Computed values

At the DFT-r2SCAN level, an additional F atom in a-WN (in one cell, at the most stable site, with nearby atoms W 2.22, W 2.25, W 2.26, N 2.48 Å away) (remark: a most stable site has a host atom moved to another place, and a lower one may have been missed; a learned potential made the glass) shows a vibration frequency of the softest of the three fluorine modes in a static host of 265 cm-1, a vibrational wavenumber of F in the frozen host (intermediate of three modes) of 314 cm-1 and a ν$_{max}$ of the three F modes (host fixed) of 320 cm-1. According to DFT-r2SCAN, an additional F atom in a-TiN (in one cell, at the most stable site, with nearby atoms Ti 2.06, Ti 2.13, Ti 2.13 Å away) (remark: a most stable site has a host atom moved to another place, and a lower one may have been missed; a learned potential made the glass) has a vibration frequency of the softest of the three fluorine modes in a static host of 224 cm-1, a vibrational wavenumber of F in the frozen host (intermediate of three modes) of 319 cm-1 and a ν$_{max}$ of the three F modes (host fixed) of 397 cm-1. At the rev-vdW-DF2 level, an interstitial F atom just below the stepped (211) surface of iridium (the most weakly bound atom of an adsorbed layer of 5.5 F atoms/nm² (4 per cell), with the others left on the surface, most stable site up to 2.15 Å deep) (remark: a host atom moved far off its site; metastable, as a structure with a displaced host atom lies lower) shows a lowest of three vibrational eigenfrequencies with only the F atom free to move of 218 cm-1, a F local vibrational mode (LVM) frequency, middle of three, host frozen of 224 cm-1 and a F local vibrational mode (LVM) frequency, highest of three, host frozen of 266 cm-1. According to rev-vdW-DF2, subsurface interstitial F under the Si-terminated PtSi(011) surface (axes b < a < c, the most weakly bound atom of an adsorbed layer of 10.1 F atoms/nm² (8 per cell), with the others left on the surface, most stable site up to 2.37 Å deep) (remark: the layer reconstructs the surface, and other reconstructions may be lower; metastable, as a structure with a displaced host atom lies lower) has a lowest of three vibrational eigenfrequencies with only the F atom free to move of 160 cm-1, a F local vibrational mode (LVM) frequency, middle of three, host frozen of 235 cm-1 and a F local vibrational mode (LVM) frequency, highest of three, host frozen of 457 cm-1. At the rev-vdW-DF2 level, subsurface F_i in Rh(111) (the most weakly bound atom of an adsorbed layer of 5.3 F atoms/nm² (3 per cell), with the others left on the surface, most stable site 2.15 to 4.3 Å deep) (remark: a host atom moved far off its site; metastable, as a structure with a displaced host atom lies lower) shows a lowest of three vibrational eigenfrequencies with only the F atom free to move of 122 cm-1, a F local vibrational mode (LVM) frequency, middle of three, host frozen of 164 cm-1 and a F local vibrational mode (LVM) frequency, highest of three, host frozen of 399 cm-1. At the rev-vdW-DF2 level, F_ad on the (111) face of Mo (the most weakly bound atom of an adsorbed layer of 5.8 F atoms/nm² (3 per cell), with the others left on the surface, most stable site) (remark: metastable, as a structure with another adatom moved lies lower) shows a lowest of three vibrational eigenfrequencies with only the F atom free to move of 102 cm-1, a F local vibrational mode (LVM) frequency, middle of three, host frozen of 195 cm-1 and a F local vibrational mode (LVM) frequency, highest of three, host frozen of 396 cm-1. At the DFT-r2SCAN level, an additional F atom in a-TaC (in one cell, at the most stable site, with nearby atoms Ta 2.12, Ta 2.15, Ta 2.63 Å away) (remark: a most stable site has a host atom moved to another place, and a lower one may have been missed; a learned potential made the glass) shows a vibration frequency of the softest of the three fluorine modes in a static host of 156 cm-1, a vibrational wavenumber of F in the frozen host (intermediate of three modes) of 221 cm-1 and a ν$_{max}$ of the three F modes (host fixed) of 465 cm-1. At the rev-vdW-DF2 level, atomic F on the Al-terminated Al3Ti(110) surface (1.4 F atoms/nm², most stable site) shows a lowest of three vibrational eigenfrequencies with only the F atom free to move of 74 cm-1, a F local vibrational mode (LVM) frequency, middle of three, host frozen of 233 cm-1 and a F local vibrational mode (LVM) frequency, highest of three, host frozen of 341 cm-1. At the rev-vdW-DF2 level, the transition-state structure for F diffusing into Ti$_5$Si$_3$(0001) (Si/Ti termination) (2.1 F atoms/nm², between its most stable site up to 2.15 Å deep and that 2.15 to 4.3 Å deep) shows a lower of the two F vibrational frequencies perpendicular to the path (host atoms fixed) of 392 cm-1 and a frequency ν of the stiffer of the two F vibrations perpendicular to the diffusion path, host held fixed of 396 cm-1.